According to r²SCAN+rVV10 with HSE06 band edges, NiF2(100) with a GeF2(011) overlayer has a valence band offset E_v(GeF2) − E_v(NiF2) of 1.58 eV and a conduction band offset E_c(GeF2) − E_c(NiF2) of 0.735 eV.
According to r²SCAN+rVV10 with HSE06 band edges, a CuAl2(101)/K2HgO2(101) stack, fit 3 (remark: this method failed a lab check: a barrier's change between two metals on one substrate) has an n-type SBH of 0.439 eV and a p-type SBH of 2.85 eV.
According to r²SCAN+rVV10, Fm-3m BaSe(100) on P-3m1 Rb2PtC2(10-10) has a work of interfacial separation of 0.226 J/m^2, a shortest distance across the interface of 3.40 Å and a dipole potential step across the interface of 0.693 eV.
According to r²SCAN+rVV10, P63/mmc Ti2GaC(0001) on C2/m Ni3Sn4(100) has a shortest distance across the interface of 2.32 Å.
According to r²SCAN+rVV10 with HSE06 band edges, NaHF2(01-12) with a TiNb3O6(11-20) overlayer has a valence band offset E_v(TiNb3O6) − E_v(NaHF2) of 5.42 eV and a conduction band offset E_c(TiNb3O6) − E_c(NaHF2) of -2.64 eV.
According to HSE06 with spin–orbit coupling, the ZnxCd1−xSe (x = 0.375)/Cd0.4375Mg0.5625S0.375Se0.625 heterojunction grown on InP(001) has a conduction band offset E_c(Cd0.4375Mg0.5625S0.375Se0.625) − E_c(Zn0.375Cd0.625Se) of 0.455 eV, a valence band offset E_v(Zn0.375Cd0.625Se) − E_v(Cd0.4375Mg0.5625S0.375Se0.625) of 0.586 eV, a computed band gap E_g of Zn0.375Cd0.625Se of 1.62 eV and a computed band gap E_g of Cd0.4375Mg0.5625S0.375Se0.625 of 2.66 eV.
According to r²SCAN+rVV10, a Pt3Te4(0001)/Ta(111) junction has a work of interfacial separation of 2.30 J/m^2, a shortest distance across the interface of 2.68 Å and a contact potential difference Φ(Pt3Te4) − Φ(Ta) of 0.860 eV.
According to a dielectric-dependent hybrid with spin–orbit coupling, the LaScO3/BaxPb1−xTiO3 (x = 0.5) heterojunction grown on Ba0.5Pb0.5TiO3(001) (remark: this method failed a lab check: barrier for electrons) has a conduction band offset E_c(Ba0.5Pb0.5TiO3) − E_c(LaScO3) of -2.87 eV.
At the a dielectric-dependent hybrid with spin–orbit coupling level, the SrxPb1−xGeO3 (x = 0.5)/NaTaxNb1−xO3 (x = 0.5) heterojunction grown on Sr0.5Pb0.5GeO3(001) shows a valence band offset E_v(Sr0.5Pb0.5GeO3) − E_v(NaTa0.5Nb0.5O3) of 1.20 eV, a computed band gap E_g of Sr0.5Pb0.5GeO3 of 1.28 eV and a computed band gap E_g of NaTa0.5Nb0.5O3 of 3.96 eV.
At the r²SCAN+rVV10 with HSE06 band edges level, GaAs(110) with a RbCaF3(110) overlayer shows a valence band offset E_v(RbCaF3) − E_v(GaAs) of -5.67 eV and a conduction band offset E_c(RbCaF3) − E_c(GaAs) of 1.74 eV.
At the r²SCAN+rVV10 level, a Ca4As2O(001)/GeS(100) junction shows a work of interfacial separation of 0.802 J/m^2, a shortest distance across the interface of 2.70 Å and a dipole potential step across the interface of -1.03 eV.
At the r²SCAN+rVV10 level, a MoSe2(0001)/YN(100) junction shows a work of interfacial separation of 0.552 J/m^2, a shortest distance across the interface of 3.19 Å and a dipole potential step across the interface of 0.846 eV.